DFT results

PbSi$_4$C$_5$ (No. 160), +1% uniaxial strain along [0001]; DFT (PBE); mean lateral strain ε$_{lat}$ -0.121 %
lonsdaleite (C); DFT (PBEsol); Hill-averaged shear modulus G$_H$ 532.8 GPa; VRH Young's modulus 1147 GPa; elastic constant C$_{11}$ 1217 GPa; elastic constant C$_{12}$ 108.0 GPa; elastic constant C$_{13}$ 19.04 GPa; vs measured: C (diamond, Fd-3m): shear modulus = 535 GPa, Young's modulus = 1000 GPa (type IIa)
Ga$_4$GeO$_8$ (No. 12), on the lattice of In4GeO8; DFT (PBE); effective mass of electrons 0.16 m0
fcc Ti; DFT (PBEsol); elastic constant C$_{44}$ 59.64 GPa; Poisson's ratio (Hill) 0.355; longitudinal sound speed in the polycrystalline material 5.900 km/s; transverse elastic wave velocity in the polycrystal 2.798 km/s; Debye temperature (elastic) 367.0 K; vs measured: Ti (P63/mmc): transverse speed of sound = 3.1 km/s (isotropic); Ti (hcp, P63/mmc): Poisson's ratio = 0.34, Debye temperature = 425 K (calorimetric, low-temperature limit, critically evaluated); Ti (phase not stated): longitudinal speed of sound = 6.07 km/s (polycrystal, 293 K, isotropic, unbounded solid)
AlGaO$_3$ (No. 8), -1.6% biaxial strain in the (001) plane; vdW-DF-C09; effective mass of electrons 0.31 m0
Al$_3$InAsSb$_3$ (No. 8); WC (remark: doubtful: it includes the strain energy of another functional's geometry); formation enthalpy -0.2 eV/atom
InCu (No. 74); revTPSS (remark: doubtful: it includes the strain energy of another functional's geometry); formation enthalpy 0.1 eV/atom
ScGe2SbTe5 (P3m1); rev-vdW-DF2; formation enthalpy -0.4 eV/atom